Simulation summary

formula & symmetry & theory & remark & result \\
\hline
rhombohedral SrLa2Pt9 & R-3m & r²SCAN & - & R(450 nm) 51 %; R(550 nm) 57 %; R(633 nm) 59 %; R(650 nm) 59 % \\
orthorhombic MgHgTe2 & Pmn21 & r2SCAN+rVV10 shifted to the HSE06 gap & - & a-axis refractive index at 589 nm 3.55; b-axis refractive index at 589 nm 3.15; refractive index along the c axis at 589 nm 3.19 \\
monoclinic NaGaP & C2/m & r²SCAN & - & Ga quadrupolar coupling constant CQ (absolute value) 24.1 MHz; max. NQR freq. (Ga) 13.2 MHz; Vzz at the P nucleus 1.87 ×10²¹ V/m²; quadrupole asymmetry parameter for phosphorus 0.89 \\
Y2Pd2Al & C2/c & r²SCAN & - & ΔEf -0.89 eV per atom \\
monoclinic TlGa2Cl8 & C2/m & r2SCAN+rVV10 & - & magnitude of the Tl spin magnetic moment with spin-orbit coupling 0.25 μ_B \\
tetragonal YMgSn & I4/mmm & r²SCAN & metallic, and in good metals electrons carry most of the heat & B/G ratio 1.44; longitudinal elastic wave velocity (vl) 4.85 km/s; transverse sound velocity 2.91 km/s; mean sound speed 3.22 km/s; Debye temperature TD 325 K; minimum lattice thermal conductivity κ_min 0.68 W m-1 K-1 \\
rhombohedral PbAs2Se4 & R-3m & r2SCAN+rVV10 & - & mn* parallel to the (001) plane 0.12 m_0; electron effective mass me* along the c direction 0.91 m_0 \\
orthorhombic BaCaAuZn & Amm2 & r²SCAN & - & number of electrons in occupied 5p states per Ba atom 6.0; band center ε_5p − EF of occupied Ba states -14.14 eV; number of electrons in occupied 5d states per Au atom 9.8; band center ε_5d − EF of occupied Au states -4.70 eV; number of electrons in occupied 3d states per Zn atom 10; band center ε_3d − EF of occupied Zn states -7.49 eV \\
tetragonal Tl3Re2OCl10 & I4/mmm & r2SCAN+rVV10 & - & mn* parallel to the (001) plane 8.4 m_0; electron effective mass me* along the c direction 3.7 m_0 \\
tetragonal Sr2La4P3O2 & I4/mmm & r2SCAN+rVV10 & - & CIELAB lightness L* 56; CIE 1976 a* coordinate 3; color parameter b* -10; C* 10 \\
triclinic C5H3Ag2N2O5V & P-1 & r2SCAN+rVV10 & - & electron band mass 9.40 m_0 \\
orthorhombic AgScSnS3 & Cmcm & HSE06 & - & calculated energy band gap 1.62 eV \\
triclinic MgCrV(PO4)2(OH)2 & P-1 & r2SCAN+U & - & minimum H–O interatomic distance 0.98 angstrom; minimum P–O interatomic distance 1.52 angstrom; minimum Cr–O interatomic distance 1.97 angstrom; minimum V–O interatomic distance 1.98 angstrom; minimum Mg–O interatomic distance 2.02 angstrom \\
orthorhombic LiTlTeS3 & Cmcm & r²SCAN & - & Vzz at the Te nucleus -7.68 ×10²¹ V/m²; quadrupole asymmetry parameter for tellurium 0.35 \\
Ag5I4Cl & R3m & r2SCAN+rVV10 shifted to the HSE06 gap & - & calculated excess of the optical onset over the energy gap 0.07 eV; photon energy hν at the 10 per micron onset of direct absorption 3.99 eV; direct contribution to the absorption coefficient at 589 nm 0.00 per μm; η_max of an ideal 0.5 μm thick solar cell (direct transitions only) 16.0 % \\
monoclinic CaEu2(BO3)2 & C2/m & r²SCAN & - & volume magnetization μ0M 1.19 T \\